Calculated properties

Q: What does LAK on r2SCAN geometries give for a Ga atom (bonded to 4 O; 2.53 Å from the defect) at interstitial H (charge -1; as a hydroxyl; nearest metals Ga at 2.4 Å, Ga at 2.5 Å, Zn at 2.5 Å, Zn at 3.2 Å and In at 3.4 Å) in a-InGaZnO4 at a low density of 4.75 g/cm³ (remark: such values missed their lab check; a learned potential made the glass; metals trap two of the electrons, and in HSE06 such forms are almost never as stable as charge +1; includes a lasting rearrangement of the glass)?
A: The quadrupole interaction constant C_Q of the ⁷¹Ga nucleus is 13.2 MHz.

Q: What does LAK on r2SCAN geometries give for a Ga atom (neighbours O at 1.83, 1.89 and 1.93 Å; H at 1.55 Å; nearest metal Ga at 3.11 Å; 1.55 Å from the defect) at an O vacancy holding one H (charge -1; as H on metal; the missing O was bonded to 3 Ga; nearest metals Ga at 1.4 Å, In at 2.1 Å, Zn at 2.4 Å, Ga at 3.3 Å and Ga at 3.4 Å) in amorphous In-Ga-Zn oxide (In:Ga:Zn = 1:3:2) (remark: such values missed their lab check; a learned potential made the glass; metals trap two of the electrons, and in HSE06 such forms are almost never as stable as charge +1)?
A: The quadrupole interaction constant C_Q of the ⁷¹Ga nucleus is -27.5 MHz and the EFG asymmetry parameter η is 0.38.

Q: What does LAK on r2SCAN geometries give for a Ga atom (bonded to 4 O; 3.96 Å from the defect) at an O vacancy (charge +2; the missing O was bonded to 3 Ga; nearest metals Ga at 1.9 Å, Ga at 2.0 Å, Ga at 2.1 Å, Ga at 2.7 Å and Ga at 2.9 Å) in amorphous Ga2O3 (remark: such values missed their lab check; a learned potential made the glass)?
A: The quadrupole interaction constant C_Q of the ⁷¹Ga nucleus is -20.1 MHz.